Computed values

crystal & symmetry & case & functional & remark & result \\
\hline
clean (110) surface of molybdenum & - & reacted SO2 (split into 2 × O (on Mo) and S (on Mo)), adsorbate coverage of 0.89 per nm² & r2SCAN on r2SCAN+rVV10 geometries & other products may be lower & work function with the adsorbate 4.80 eV \\
wurtzite-phase Al$_{0.67}$Sc$_{0.33}$N(0001) layer between two tungsten (110) contacts held at the same potential & - & 8 cation planes thick, ordered alloy with zigzag chains of the rarer cation, bcc W strained to fit the film, abrupt single-domain model, with 1/3 N added for each outermost cation at its top interface, at the bottom electrode & RPBE on r2SCAN+rVV10 geometries & the same calculation in r2SCAN+rVV10 missed its lab check; includes any change in the interface's bonding & change in the electron barrier on polarization switching (pointing away from the electrode minus toward it) -0.50 eV \\
aqueous Si(OH)$_{2}$F-OSi(OH)$_{3}$ + H$_{3}$PO$_{4}$ reaction (Si–O cleavage, SiO$_{2}$ cluster model) & - & 3 additional explicit water molecules, 1 M etchant, associative mechanism & ωB97M-V/SMD//B3LYP-D4 & this method missed its lab check & Gibbs energy of the product complex relative to the separated reactants (25 °C) 31.7 kJ/mol \\
cubic ordered AlSb$_{0.75}$As$_{0.25}$ & P$\bar{4}$3m & point defect I$_\text{As}$, chemically ordered alloy & r2SCAN+rVV10 & - & Bader charge of the I atom (defect charge +2) -0.79 e; Bader charge of the I atom (defect charge +1) -0.79 e; Bader charge of the I atom (defect charge 0) -0.80 e \\
gaseous P(OH)3 & - & name: trihydroxyphosphine & binary-encounter-Bethe (BEB) theory on Hartree-Fock orbitals with an ωB97M-V threshold & this method missed its lab check & peak total electron-impact ionization cross section 7.89 Å² \\
Si4O5N2 on Si(001) & - & N atom (bonded to 3 Si at 1.71 to 1.93 Å; 4.2 Å from the defect's centre; 4.1 Å into the amorphous Si4O5N2 from the other interface) at a Si dangling bond (backed by two N and one O) with added O (charge -1; 2.7 Å into the amorphous Si4O5N2 from the interface) in a stack & PBEsol ΔSCF on HSE06 geometries & atoms' shifts narrowly missed their lab check; one small model of the interface & core-level N 1s binding-energy shift (relative to the mean line inside the amorphous Si4O5N2 without the defect) -1.64 eV; initial-state part of the N 1s shift (relative to the mean line inside the amorphous Si4O5N2 without the defect) -1.24 eV; final-state (screening) part of the N 1s shift (relative to the mean line inside the amorphous Si4O5N2 without the defect) -0.40 eV \\
initially bare InP(110), after adsorbing 16.3 O per nm² & - & 1.47 nm² cell & r2SCAN+rVV10 & a rebuilt layer, which a real surface needn't reach; from a provisional projection & mean O-P ICOHP (added O bonded to 1 In and 1 P) -11.43 eV; mean O-P bond order ICOBI (added O bonded to 1 In and 1 P) 0.93; mean O-In ICOHP (added O bonded to 1 In and 1 P) -4.37 eV; mean O-In bond order ICOBI (added O bonded to 1 In and 1 P) 0.52 \\
tetragonal CuAl$_{2}$ & I4/mcm & point defect K$_\text{Al}$, chemical potentials bounded by the elemental phases or spontaneous vacancy formation, competing compounds not considered & r2SCAN meta-GGA & not checked against measurements & solution energy (Cu-rich, K from bulk K) 2.45 eV; solution energy (Al-rich, K from bulk K) 2.69 eV \\
melt-quenched amorphous InGaZnO$_{4}$ (quench rate 3 K/ps) & - & O atom (bonded to 1 In and 2 Ga; 3.44 Å from the defect) at interstitial H (charge -1; as a hydroxyl; nearest metals Ga at 2.4 Å, Zn at 2.4 Å, In at 2.5 Å, In at 2.8 Å and Ga at 3.3 Å) & r2SCAN meta-GGA & not checked against measurements; a learned potential made the glass; it may ionize in a larger cell; metals trap two of the electrons, and in HSE06 such forms are almost never as stable as charge +1; includes a lasting rearrangement of the glass; without the cell's charged background, about 0.2 eV higher per unit of positive charge; with the core hole its sign may differ & initial-state O 1s binding-energy shift (relative to its element's mean in the defect-free film) -0.01 eV; initial-state O 1s binding-energy shift (relative to the same atom without the defect) -0.29 eV \\
MgZnO$_{2}$ (Pmc21) with 6.25% of the Mg sites occupied by Ce (1.3×10²¹ cm⁻³) & - & chemically ordered alloy, periodic neutral impurities, r2SCAN lattice of the undoped host, spin-orbit coupling neglected & LAK on r2SCAN geometries & the same calculation in HSE06 missed its lab check & calculated change in the band gap (undoped host with as many electrons in jellium) -0.011 eV; rise of the absorption edge (undoped host with as many electrons in jellium) 1.085 eV; optical effective mass (undoped host with as many electrons in jellium) 0.504 m_e; unscreened plasma energy (undoped host with as many electrons in jellium) 1.90 eV \\
monoclinic (P21/c) HfO$_{2}$ with La on 12.5% of cation sites and F on 6.25% of anion sites & - & zero external stress, random alloy modelled by one Hf$_{28}$La$_{4}$O$_{60}$F$_{4}$ SQS & r2SCAN+rVV10 & - & mean bond length of La 2.378 Å; mean bond length of Hf 2.130 Å \\
hydroxylated bixbyite In$_{2}$O$_{3}$(111), with 3.4 bridging OH per nm² & - & reaction O-H* + SiH2Cl2 → O-SiH2Cl* + HCl (first ligand exchange), in-plane supercell area of 1.78 nm² & r2SCAN+rVV10 & the saddle covers only part of the step & H-Cl distance at the transition state (a bond that the reaction forms) 2.25 Å; Si-O distance at the transition state (a bond that the reaction forms) 1.71 Å; O-H distance at the transition state (a bond that the reaction breaks) 0.98 Å; Si-Cl distance at the transition state (a bond that the reaction breaks) 2.59 Å \\
orthorhombic RhSi & Pnma & dissolved Mn, chemical potentials bounded by the elemental phases or spontaneous vacancy formation, competing compounds not considered & PBEsol on r2SCAN geometries & not checked against measurements & equilibrium activation energy of diffusion as an interstitial, from its most stable site (Rh-rich) 2.92 eV; equilibrium activation energy of diffusion as an interstitial, from its most stable site (Si-rich) 4.36 eV \\
Mg impurity at the Σ9 (114)[1$\bar{1}$0] symmetric tilt grain boundary in face-centered cubic Rh & - & solute on the Rh site 0.7 Å away from the interface plane, boundary area of 1.23 nm² per solute atom & r2SCAN meta-GGA & this method missed its lab check & segregation energy from a substitutional site in bulk Rh (negative if bound) -0.10 eV \\
bare TiN (100) substrate & - & N atom (bonded to 2 C and Si, and to Ti of the surface) of intact adsorbed SiH3(NMe2), adsorbate coverage of 0.86 per nm² & RPBE ΔSCF on r2SCAN+rVV10 geometries & not checked against measurements; the hole is probably overscreened in this small cell & core-level N 1s binding-energy shift (relative to N bonded to 2 C and Si in gaseous SiH3(NMe2), after adding the adsorbate-free surface's work function) -1.92 eV \\
tBuNH2 adsorbed on Si(111), with one H on each top Si atom & - & molecular adsorbate, areal density 0.87 nm⁻² & r2SCAN+rVV10 & - & net Bader charge on the adsorbate 0.00 e; vacuum level shift on adsorption -0.33 eV \\
reactant complex of the gas-phase ligand exchange Co(tmeda)Cl2 + Al(CH3)3 → Co(tmeda)(CH3)Cl + Al(CH3)2Cl & - & quartet; tmeda: tetramethylethylenediamine & PW6B95-D3(BJ)//ωB97X-D3(BJ) & not checked against measurements & enthalpy at 298 K relative to the separated reactants -74.7 kJ/mol \\
amorphous indium gallium zinc oxide with an atomic ratio of In:Ga:Zn = 2:1:3 & - & O atom (bonded to 2 In and 2 Zn; 3.29 Å from the defect) at an O vacancy (charge 0; the missing O was bonded to 2 In and 2 Zn; nearest metals In at 1.6 Å, Zn at 1.8 Å, In at 2.3 Å, Zn at 2.5 Å and Zn at 3.4 Å) & HSE06 on r2SCAN geometries & such values missed their lab check; a learned potential made the glass & quadrupole coupling C_Q of ¹⁷O 2.91 MHz \\
polar orthorhombic (Pca21) ZrO2 with Ti on 12.5% of the cation sites & - & (001) film at +2% biaxial strain, one quasi-random Zr28Ti4O64 cell, lowest unconstrained path found for polarization reversal in 32 formula units & r2SCAN+rVV10 & not checked against measurements; the path passes a structure below both polar states; its saddle is one of uniform reversal & switching barrier 0.3 meV per formula unit \\
gas-phase protolysis of the titanium complex Ti(CH$_{3}$CH(CH$_{3}$)O)4 by HI to give Ti(CH$_{3}$CH(CH$_{3}$)O)3I + CH$_{3}$CH(CH$_{3}$)OH & - & - & ωB97X-D3(BJ) & - & Ti-I distance (new bond in the first product) 2.60 Å; Ti-I Mayer bond order (new bond in the first product) 0.99; Hirshfeld charge on the Ti in the first product 0.50 e; H-O distance (new bond in the second product) 0.96 Å; H-O Mayer bond order (new bond in the second product) 0.98 \\
amorphous indium gallium zinc oxide with an atomic ratio of In:Ga:Zn = 1:4:1 & - & O atom (bonded to 2 Ga and 1 Zn at 1.87 to 1.93 Å), quenched, defect-free, sample ID 3 & LAK on r2SCAN geometries & such values missed their lab check; a learned potential made the glass; the sign means little, as η is near 1 & quadrupole coupling C_Q of ¹⁷O 4.21 MHz \\
the reaction SiH3CH3* → CH3* + SiH3* on Co/Si-terminated CoSi(100) precovered with 0.6 iPr-dad per nm² & - & 1.56 nm² cell, iPr-dad: 1,4-diisopropyl-1,4-diazabutadiene & r2SCAN+rVV10//rev-vdW-DF2 & the same calculation in rev-vdW-DF2 missed its lab check on clean surfaces' barriers; the barrier may be too high, as the path starts above the reactants' lowest state; the slab's lower magnetic state isn't used & energy of the transition state relative to the gas-phase reactant -0.03 eV \\
W(110), with half a layer of O in threefold hollows (2×1) & - & reaction InMe3 → InMe2* + Me* (dissociative adsorption), 1.13 nm² cell & transition-state theory on rev-vdW-DF2//r2SCAN+rVV10 & r2SCAN+rVV10 missed its lab check on barriers; a barrierless path may exist & log10 of the rate of crossing the barrier in s⁻¹ (from the gas at 1 Torr, per free site, 400 °C) 4.3 \\
AlN & - & O$_\text{N}$–O$_\text{N}$ pair, charge -1, spin 1/2, about C1 symmetry, nucleus: Al with 4 N at 1.85 to 1.90 Å, 5.32 Å from the atom with the most spin & DD-PBE0 on HSE06 geometries & this charge is never the stable one; the isotropic part lacks core polarization & isotropic ²⁷Al hyperfine coupling a 28.5 MHz; axial ²⁷Al hyperfine coupling b (A∥ = a + 2b) 1.38 MHz \\